First-principles data

In₂AlN₃ [Cmc2₁], (100)-oriented surface, 15.3 Å thick layer; DFT-LDA; electron affinity 4.7 eV
zinc-blende ZnS [F-43m], Cu substituting for Zn, 1 in 16; DFT (PBEsol); lattice constant a 5.346 Å; mean distance from the doped site to its 4 nearest neighbours 2.266 Å; change in volume per atom -0.850 %
Janus SnSSe [P3m1], sheet, 1 layer; rev-vdW-DF2; calculated smallest direct gap 1.296 eV
ZnTe, (110)-oriented surface, 6.4 Å thick layer; PW91 (remark: doubtful: it includes the strain energy of another functional's geometry); surface energy 0.3 J/m2; vs expt.: surface energy 0.56 J/m² ((110) face, fracture energy, fracture experiments)
CsNiCl₃ [P6₃/mmc]; PBE+U; largest spin moment on one atom 1.743 μB; vs expt.: ordered moment 1.04 μB (for Ni, neutron scattering)
Ag₂PdSn [Pmn2₁]; DFT (PBEsol); volume 17 Å³/atom
LiAg [P3m1], neutral missing Ag atom (VAg) (site 2 of 2), 36-site supercell, μ_Ag at the Ag-rich limit; r2SCAN+D4; formation energy 1.0 eV
RbNiCl₃ [P6₃/mmc], neutral missing Cl atom (VCl), 30-atom supercell; DFT (PBE); net spin moment of the cell 11 μB; largest spin moment on one atom 1.475 μB
LaScY₂O₆ [Cm]; DFT (PBEsol); volume 13 Å³/atom
chalcopyrite ZnSiAs₂; PBEsol+SOC; calculated band gap 1.0 eV; vs expt.: band gap 1.7 eV (chalcopyrite, 300 K, direct)
YPb₂VO₆ [Amm2], (010)-oriented surface, 6.2 Å thick layer; DFT (PBEsol); ionization energy 5.1 eV
TiGeO₄ [P2₁/c], (001)-oriented surface, 4.9 Å thick layer; optB88-vdW; ionization energy 7.3 eV
AgTlTe [Pnma], (010)-oriented surface, 4.8 Å thick layer; HSE06@PBE; calculated band gap 1.1 eV
ordered AlSb₀.₇₅P₀.₂₅ [P4̄3m]; WC; volume 27 Å³/atom
Zr2CN [P4/mmm], neutral N vacancy (site 2 of 2), 48-atom cell, from the pure elements; DFT (PBE); formation energy 3.0 eV
ordered ZnS₀.₂₅Se₀.₅Te₀.₂₅ [P3m1], (112̄0)-oriented surface, 6.0 Å thick layer; DFT (PBEsol); mean distance to the nearest neighbour 2.368 Å; distance between the film's outermost nuclei 4.716 Å; shortest distance between two atoms 2.240 Å
AlCu [P6̄m2], (112̄0)-oriented surface, 9.8 Å thick layer; revPBE; density of states within about 0.2 eV of the Fermi level 0.299 states/eV per atom
Cr2Te3 [R-3]; DFT (PBEsol) (remark: without LO-TO splitting); highest zone-center phonon frequency 232 cm-1
Na2CO3 [C2/m], B substituting for C, 1 in 8; DFT (PBE); net spin moment of the cell 0.997 μB; largest spin moment on one atom 0.185 μB
ordered AlP₀.₅Sb₀.₂₅As₀.₂₅ [Pm]; DFT (PBEsol); volume 23 Å³/atom
Al₂B₃As₅ [Cm], S on the As site (SAs) (site 4 of 5), 1/15 substitution; DFT (PBEsol); lattice constant a 6.353 Å; lattice constant b 3.586 Å; lattice constant c 15.24 Å; mean distance from the doped site to its 4 nearest neighbours 2.352 Å; change in volume per atom 0.291 %
Ta8CoNi3 [P422]; PET-OMat-S (machine-learned potential); transverse speed of sound in a polycrystal 2.192 km/s; elastic Debye temperature 293.4 K
KSb [P2₁/c], (010)-oriented surface, 10.6 Å thick layer; DFT (PBE); surface energy 0.3 J/m2
ScNbN₂Br₂ [Pmm2], 2D sheet, 1-layer slab; PBE+D3(BJ); mean electron effective mass 0.19 m_e